{"compound": "CsAlP₂Se₇", "space_group": "C2", "method": "HSE", "calculated electronic band gap [eV]": 2.43}
{"compound": "Mg₈Ag₆Zn", "space_group": "R3̄", "method": "r²SCAN", "calculated electronic band gap [eV]": 0.00}
{"compound": "Hg4Se3S", "space_group": "Pmn21", "method": "HSE", "calculated electronic band gap [eV]": 0.00}
{"compound": "Ce₂InS₅", "space_group": "Pbam", "method": "HSE", "calculated electronic band gap [eV]": 0.50}
{"compound": "LiIn₂PuBr₆", "space_group": "R3̄", "method": "HSE", "calculated electronic band gap [eV]": 2.90}
{"compound": "Sr2MgGa3Al4", "space_group": "P-4m2", "method": "r²SCAN", "calculated electronic band gap [eV]": 0.00}
{"compound": "C₈H₁₁Cl₃CuN₄O₃", "space_group": "P1̄", "method": "HSE", "calculated electronic band gap [eV]": 3.13}
{"compound": "BiNpBr₆", "space_group": "C2/m", "method": "r2SCAN+rVV10", "calculated electronic band gap [eV]": 1.60}
{"compound": "TeSe₄", "space_group": "Cc", "observed": "TeSe4 (amorphous): optical gap 1.48 eV (film, 298 K, Tauc plot)", "method": "HSE", "calculated electronic band gap [eV]": 1.23}
{"compound": "Sc₃Rh₂Ge₄", "space_group": "C2/m", "method": "r²SCAN", "calculated electronic band gap [eV]": 0.00}
{"compound": "C₁₂H₁₄N₂O₆P₂Zn", "space_group": "P1̄", "method": "HSE", "calculated electronic band gap [eV]": 4.03}
{"compound": "Cs₂PbZn₂Te₄", "space_group": "C2/m", "method": "r2SCAN+rVV10", "calculated electronic band gap [eV]": 1.00}
{"compound": "NdPuSbI₂", "space_group": "P3m1", "method": "HSE", "remark": "4f levels left out", "calculated electronic band gap [eV]": 0.00}
{"compound": "Ba₂Ag₂CuMgF₁₄", "space_group": "C2/c", "method": "HSE", "calculated electronic band gap [eV]": 0.68}
{"compound": "Ta2Ru6C", "space_group": "Fm-3m", "method": "r²SCAN", "calculated electronic band gap [eV]": 0.00}
{"compound": "Cs₂K₂OBr₂", "space_group": "I4/mmm", "method": "r2SCAN+rVV10", "calculated electronic band gap [eV]": 1.63}
{"compound": "CeNiP₂", "space_group": "I4̄m2", "method": "r²SCAN", "calculated electronic band gap [eV]": 0.00}
{"compound": "ScCuSn", "space_group": "F-43m", "method": "HSE", "calculated electronic band gap [eV]": 0.00}
{"compound": "Y4Te5Se", "space_group": "C2/m", "method": "r2SCAN+rVV10", "calculated electronic band gap [eV]": 0.00}
{"compound": "Ba₃Pd₂Sn₃", "space_group": "Cmcm", "method": "r²SCAN", "calculated electronic band gap [eV]": 0.00}
{"compound": "CaCoPoO₅", "space_group": "C2/c", "method": "HSE", "calculated electronic band gap [eV]": 0.87}
{"compound": "K₂VH₂F₈", "space_group": "P2₁/c", "method": "HSE", "calculated electronic band gap [eV]": 3.45}
{"compound": "Ba₅As₂", "space_group": "C2/c", "method": "HSE", "calculated electronic band gap [eV]": 0.00}
{"compound": "silver metaniobate", "space_group": "R3c", "observed": "AgNbO3 (phase not stated): band gap 2.8 eV (approximate)", "method": "HSE", "calculated electronic band gap [eV]": 3.49}
{"compound": "CsPtUO₆", "space_group": "Imma", "method": "HSE", "calculated electronic band gap [eV]": 0.00}
{"compound": "Cs₃KAg₂H₆", "space_group": "P3̄m1", "method": "HSE", "calculated electronic band gap [eV]": 3.09}
{"compound": "Ba₂FeS₃", "space_group": "Pnma", "method": "HSE", "calculated electronic band gap [eV]": 2.45}
{"compound": "C₁₂H₁₀Na₂O₆P₂", "space_group": "C2/c", "method": "r2SCAN+rVV10", "calculated electronic band gap [eV]": 3.34}
{"compound": "Li₂Pd₃B", "space_group": "P4₃32", "observed": "band gap 0 eV (a metal, no gap)", "method": "r²SCAN", "calculated electronic band gap [eV]": 0.00}
{"compound": "BaZnSiS₄", "space_group": "Fdd2", "method": "r2SCAN+rVV10", "calculated electronic band gap [eV]": 3.36}
{"compound": "DyCdInCl₆", "space_group": "P3̄1c", "method": "HSE", "remark": "4f levels left out", "calculated electronic band gap [eV]": 3.77}
{"compound": "Sr₃WN₄", "space_group": "C2/c", "method": "r²SCAN", "calculated electronic band gap [eV]": 2.40}